Computed values

compound  symmetry  functional  electronic part of the relative permittivity at the r²SCAN level
Rb2TiBr6  Fm-3m  DFT-r2SCAN  3.94